DFT results

[OFR2] Sc4NbTe4 in C2/m, on the lattice of Sc4SbTe4: average DOS within approximately ±0.2 eV of the Fermi level = 0.487 states/eV per atom
[HSE06 hybrid DFT] TaHfInC in P-3m1, on the lattice of TaNbInC: average DOS within approximately ±0.2 eV of the Fermi level = 0.203 states/eV per atom
[HSE06 hybrid DFT] In3IrAu2 in No. 123, at the lattice parameters of Mg3IrAu2: average DOS within approximately ±0.2 eV of the Fermi level = 0.348 states/eV per atom
[DFT (PBEsol)] InRhTe2 in No. 166: average DOS within approximately ±0.2 eV of the Fermi level = 0.578 states/eV per atom, mean Fermi speed = 4.641 10⁵ m/s, G_VRH = 4.05 GPa, Young's modulus E in the Hill approximation = 11.67 GPa, elastic modulus C11 = 41.65 GPa, elastic modulus C12 = 22.87 GPa
[HSE06 hybrid DFT] Ti2NbV2Fe in No. 12, -3% (100) biaxial strain (remark: doubtful: the average over energy may be far from the value at the Fermi level itself, and can even change the other way): average DOS within approximately ±0.2 eV of the Fermi level = 0.466 states/eV per atom
[HSE06 hybrid DFT] TaZr2 in No. 139: average DOS within approximately ±0.2 eV of the Fermi level = 1.012 states/eV per atom
[r2SCAN meta-GGA] TiV in No. 65, at the lattice parameters of TiNb: average DOS within approximately ±0.2 eV of the Fermi level = 0.792 states/eV per atom, mean Fermi speed = 2.793 10⁵ m/s, DOS spin polarization near E_F = -69.84 %, highest spin moment of any atom = 2.158 μB
[r2SCAN meta-GGA] BaSrPtGa in No. 160, under 2 GPa pressure: average DOS within approximately ±0.2 eV of the Fermi level = 0.975 states/eV per atom, mean Fermi speed = 3.084 10⁵ m/s
[LDA (VWN)] PtV2Si2 in P4/mbm: average DOS within approximately ±0.2 eV of the Fermi level = 0.828 states/eV per atom
[r2SCAN meta-GGA] Lu4SnC2Bi in No. 187: average DOS within approximately ±0.2 eV of the Fermi level = 0.312 states/eV per atom, G_VRH = 56.29 GPa, Young's modulus E in the Hill approximation = 140.2 GPa, elastic modulus C11 = 168.3 GPa, elastic modulus C12 = 51.51 GPa, elastic modulus C13 = 53.00 GPa
[DFT-LDA] HfZrVN3 in No. 156, at the lattice parameters of HfZrTiN3: average DOS within approximately ±0.2 eV of the Fermi level = 0.522 states/eV per atom
[DFT-LDA] La2Rh in No. 166: average DOS within approximately ±0.2 eV of the Fermi level = 1.097 states/eV per atom, mean Fermi speed = 3.292 10⁵ m/s
[DFT (PBEsol)] Cd2NH in No. 166: average DOS within approximately ±0.2 eV of the Fermi level = 0.246 states/eV per atom, mean Fermi speed = 3.236 10⁵ m/s
[HSE06 hybrid DFT] IrPt3 in No. 65: average DOS within approximately ±0.2 eV of the Fermi level = 1.020 states/eV per atom, mean Fermi speed = 4.352 10⁵ m/s
[HSE06 hybrid DFT] TaW3Mo4 in No. 25: average DOS within approximately ±0.2 eV of the Fermi level = 0.386 states/eV per atom
[DFT (PBEsol)] Ta2AuAl in Cmm2, on the lattice of Ta2AuZn: average DOS within approximately ±0.2 eV of the Fermi level = 0.516 states/eV per atom, mean Fermi speed = 4.037 10⁵ m/s, Drude plasma energy ħω_p averaged over directions = 4.332 eV, direction-averaged resistivity scaling figure of merit (ρ_0λ) = 15.45 10⁻¹⁶ Ω m²
[LAK] Hf2GaC in No. 194: average DOS within approximately ±0.2 eV of the Fermi level = 0.262 states/eV per atom
[PBEsol+D3(BJ)] In3GaN3Sb in No. 160: average DOS within approximately ±0.2 eV of the Fermi level = 0.139 states/eV per atom
[HSE12] SrAuCuGe2 in I-4m2, +1.5% biaxial strain in the (001) plane: average DOS within approximately ±0.2 eV of the Fermi level = 0.264 states/eV per atom, total energy per atom referenced to zero strain = 3.399 meV per atom, mean in-plane stress σ_∥ (positive = tensile) = 1.805 GPa
[r2SCAN meta-GGA] HfTiInAl in P4mm: average DOS within approximately ±0.2 eV of the Fermi level = 0.747 states/eV per atom, mean Fermi speed = 3.528 10⁵ m/s, Drude plasma energy ħω_p averaged over directions = 4.346 eV, ω_p (basal plane) = 5.025 eV, c-axis unscreened plasma energy = 2.484 eV, direction-averaged resistivity scaling figure of merit (ρ_0λ) = 11.66 10⁻¹⁶ Ω m²
[r2SCAN+SOC] SrMgPdZn in No. 160: average DOS within approximately ±0.2 eV of the Fermi level = 0.505 states/eV per atom, mean Fermi speed = 6.415 10⁵ m/s
[optB88-vdW] Ta5Ru in C2/m: average DOS within approximately ±0.2 eV of the Fermi level = 0.696 states/eV per atom
[HSEsol] Ba2Cd2In in No. 71: average DOS within approximately ±0.2 eV of the Fermi level = 0.648 states/eV per atom
[HSE06 hybrid DFT] BaAuAl2Ge in No. 107: average DOS within approximately ±0.2 eV of the Fermi level = 0.268 states/eV per atom